First-principles data

| compound | system | functional | remark | result |
|---|---|---|---|---|
| clean m-HfO2(-111) | F atom (bonded to Hf of the surface) of reacted SF4 (split into F3S (on Hf and O) and F (on Hf)), coverage 0.76 per nm² | PBEsol ΔSCF on r²SCAN+rVV10 geometries | its lab check passed, but had no case like this; other products may be lower | EB(F 1s) (adsorbate-free surface E_vac = 0, calibrated to one experimental line) 689.36 eV |
| fluorinated anatase TiO2(101), with 5.2 terminal F and 5.2 bridging F per nm² | surface F atom (bonded to Mo of the adsorbate; 0.4 Å above the adsorbate-free surface's top heavy atom) beside reacted MoO2Cl2 (turned into Cl2FMoO2 (with F from the slab, on F and Ti)), coverage 0.86 per nm² | PBEsol ΔSCF on r²SCAN+rVV10 geometries | its lab check passed, but had no case like this; other products may be lower | EB(F 1s) (adsorbate-free surface E_vac = 0, calibrated to one experimental line) 691.03 eV |
| beta-Ga2O3 (010) (clean surface) | F atom (in F4Mo; bonded to Mo, and to Ga of the surface; F-Mo 1.99 Å, F-surface Ga 1.94 Å) of reacted MoF6 (split into F4Mo (on Ga and O) and 2 × F (on Ga)), coverage 0.73 per nm² | PBEsol ΔSCF on r²SCAN+rVV10 geometries | its lab check passed, but had no case like this; the surface is metastable, as it has a lower form; other products may be lower; less sure, as electrons probably drifted into a level that the hole pulls down | EB(F 1s) (adsorbate-free surface E_vac = 0, calibrated to one experimental line) 691.64 eV |
| Ru(0001), with a full layer of H in fcc hollows | F atom (bonded to C; one of 3 alike) of intact adsorbed CF3, coverage 0.99 per nm² | PBEsol ΔSCF on r²SCAN+rVV10 geometries | its lab check passed, but had no case like this; at best metastable, as a reacted form is lower | F 1s BE (vs. EF, one-point calibration to experiment) 686.01 eV |
| (0001) face of hexagonal-phase La2O3 after hydroxylation, with OH at an areal density of 10.0 nm⁻² | F atom (in F5W; bonded to W, and to La of the surface) of the adsorbed product of the step O-H* + WF6 → O-WF5* + HF, coverage 0.83 per nm² | PBEsol ΔSCF on r²SCAN+rVV10 geometries | its lab check passed, but had no case like this; one of several forms of this termination; the surface is metastable, as it has a lower form; the product may have lower forms; a little less sure, as it converged slowly | EB(F 1s) (adsorbate-free surface E_vac = 0, calibrated to one experimental line) 687.66 eV |
| adsorbate-free Pt (111) facet | F atom (in ClF; bonded to Cl) of reacted ClF3 (split into ClF (on Pt) and 2 × F (on Pt)), coverage 0.94 per nm² | RPBE ΔSCF on r²SCAN+rVV10 geometries | its lab check passed, but had no case like this; other products may be lower | F 1s BE (vs. EF, one-point calibration to experiment) 683.10 eV |
| silicon (100) surface in the 2×1 reconstruction with one fluorine atom bonded to each dimer atom | surface F atom (bonded to Hf of the adsorbate; 0.7 Å above the adsorbate-free surface's top heavy atom) beside reacted HfCp(NMe2)3 (split into C9H17FHfN2 (with F from the slab, with no bond to the surface) and C2H6N (on Si)), coverage 0.85 per nm² | PBEsol ΔSCF on r²SCAN+rVV10 geometries | its lab check passed, but had no case like this; other products may be lower | EB(F 1s) (adsorbate-free surface E_vac = 0, calibrated to one experimental line) 689.85 eV |
| adsorbate-free Al (111) facet | F atom (in F5W; bonded to W, and to Al of the surface; one of 3 alike) of the adsorbed product of the step WF6 → WF5* + F*, coverage 0.91 per nm² | RPBE ΔSCF on r²SCAN+rVV10 geometries | its lab check passed, but had no case like this; the product may have lower forms | F 1s BE (vs. EF, one-point calibration to experiment) 685.35 eV |
| hydroxylated MgO(111), with 13.1 bridging OH per nm² | F atom (bonded to 3 Mg of the surface; accepting an H bond from O) of reacted CF2 (split into CHFO (with OH from the slab, with no bond to the surface) and F (on Mg)), coverage 1.09 per nm² | PBEsol ΔSCF on r²SCAN+rVV10 geometries | its lab check passed, but had no case like this; other products may be lower | EB(F 1s) (adsorbate-free surface E_vac = 0, calibrated to one experimental line) 688.70 eV |
| amorphous HfO2 on amorphous InGa3Zn2O8 | added F atom (bonded to 1 Zn at 2.16 Å and 2 Hf at 2.25 to 2.50 Å; at the interface) at an O vacancy with added 2 F (charge 0; 0.2 Å into the amorphous HfO2 from the interface) in a stack | r²SCAN ΔSCF on HSE06 geometries | atoms' shifts narrowly missed their lab check; one small model of the interface; includes a wider rearrangement of the stack; a lower structure may be missing | core-level F 1s binding energy (on a scale that puts the mean O 1s line of the amorphous HfO2 at 531 eV, calibrated to one measured line of each element) 685.32 eV |
| adsorbate-free Cu (100) facet | F atom (bonded to 2 Cu of the surface; F-surface Cu 2.01 Å) of reacted SF6 (split into F3S (with no bond to the surface) and 3 × F (on Cu)), coverage 0.99 per nm² | RPBE ΔSCF on r²SCAN+rVV10 geometries | its lab check passed, but had no case like this; other products may be lower | F 1s BE (vs. EF, one-point calibration to experiment) 683.01 eV |
| chlorine-passivated Si0.5Ge0.5(100)-2×1 surface (one Cl on each dimer atom) | F atom (in FN; bonded to N) of reacted NF3 (split into FN (on Ge and Si), F (on Si) and F (on Ge)), coverage 0.82 per nm² | r²SCAN ΔSCF on r²SCAN+rVV10 geometries | one random arrangement of the alloy; other products may be lower; less sure, as electrons probably drifted into a level that the hole pulls down | EB(F 1s) (adsorbate-free surface E_vac = 0, calibrated to one experimental line) 690.95 eV |
| (111) surface of TiN with a full NH overlayer where the next nitrogen layer would lie | F atom (bonded to Ti of the surface; one of 2 alike) of reacted XeF2 (split into Xe (with no bond to the surface) and 2 × F (on Ti)), coverage 1.08 per nm² | r²SCAN ΔSCF on r²SCAN+rVV10 geometries | its lab check passed, but had no case like this; an idealized termination; other products may be lower | F 1s BE (vs. EF, one-point calibration to experiment) 683.93 eV |
| fluorinated bixbyite In2O3(111) surface (3.4 bridging F/nm²) | F atom (bonded to 3 In of the surface) of reacted MoF6 (split into F5MoO (with O from the slab, on In) and F (on In)), coverage 0.56 per nm² | HSE06 ΔSCF on r²SCAN+rVV10 geometries | its lab check passed, but had no case like this; other products may be lower | EB(F 1s) (adsorbate-free surface E_vac = 0, calibrated to one experimental line) 690.14 eV |
| Ge(100)-(2×1):H,OH with one of each on every dimer and all OH along the same edge of the row | F atom (in C5H2F6O2; bonded to C; one of 6 alike) of reacted hexafluoroacetylacetone (enol) (turned into C5H3F6O3 (with OH from the slab, on Ge)), coverage 0.78 per nm² | r²SCAN ΔSCF on r²SCAN+rVV10 geometries | its lab check passed, but had no case like this; other products may be lower | EB(F 1s) (adsorbate-free surface E_vac = 0, calibrated to one experimental line) 692.46 eV |
| amorphous Al2O3 with 7.2 F per nm² | surface F atom (bonded to Al, and to Mg of the adsorbate; 0.2 Å above the adsorbate-free surface's top heavy atom; one of 2 alike) beside intact adsorbed MgCp2, coverage 0.90 per nm² | HSE06 ΔSCF on r²SCAN+rVV10 geometries | its lab check passed, but had no case like this; one small patch, and a learned potential made the glass; the surface is metastable, as it has a lower form; partly dissociated, with a bond stretched by over 18%; a bond of the surface opens | EB(F 1s) (adsorbate-free surface E_vac = 0, calibrated to one experimental line) 692.93 eV |
| clean (10-10) surface of AlN | F atom (bonded to C, and to Al of the surface; F-C 1.43 Å, F-surface Al 1.97 Å) of intact adsorbed hexafluoroacetylacetone (enol), coverage 1.08 per nm² | r²SCAN ΔSCF on r²SCAN+rVV10 geometries | its lab check passed, but had no case like this; at best metastable, as a reacted form is lower | EB(F 1s) (adsorbate-free surface E_vac = 0, calibrated to one experimental line) 693.97 eV |
| HfO2-covered Ge(001) | added F atom (bonded to 1 Ge at 1.72 Å; 0.9 Å into the amorphous HfO2 from the interface) at a Ge dangling bond (backed by two Ge and one O) with added F (charge 0; 0.2 Å into the amorphous HfO2 from the interface) in a stack | HSE06 ΔSCF | atoms' shifts narrowly missed their lab check; one small model of the interface | Ge-VBM-referenced F 1s binding energy Eb with single-line calibration to experiment 684.14 eV |
| GaN capped with SiO2 on its polar surfaces | added F atom (bonded to 1 Si at 1.69 Å and 1 Ga at 2.06 Å with an angle of 120°; 1.0 Å into the amorphous SiO2 from the interface at the Ga face (0001) of GaN) at an O vacancy with added 2 F (charge 0; 0.9 Å into the amorphous SiO2 from the interface at the Ga face (0001) of GaN) in a stack | r²SCAN ΔSCF on HSE06 geometries | atoms' shifts narrowly missed their lab check; one small model of the interface | fluorine 1s core-electron binding energy (ref. GaN VBM, single-line experimental calibration) 685.21 eV |
| clean m-ZrO2(-111) | F atom (in F4W; bonded to W, and to Zr of the surface; F-W 1.99 Å, F-surface Zr 2.26 Å) of the adsorbed product of the step WF5* → WF4* + F* (earlier: WF6 dissociates at its bond to F), coverage 0.75 per nm² | PBEsol ΔSCF on r²SCAN+rVV10 geometries | its lab check passed, but had no case like this; the product may have lower forms | EB(F 1s) (adsorbate-free surface E_vac = 0, calibrated to one experimental line) 690.71 eV |